Computed values

B3LYP-D4/C-PCM with 12 explicit outer waters run on [BaCl(OH)(H₂O)₇]⁰(aq), tricapped trigonal prismatic, singlet (remark: a species often fell apart among outer waters) finished: mean bond length from Ba to Cl = 3.177 Å, mean bond length from Ba to water = 2.875 Å, mean bond length from Ba to hydroxide = 3.384 Å, number of hydrogen bonds donated to the outer waters = 10, number of hydrogen bonds accepted from the outer waters = 7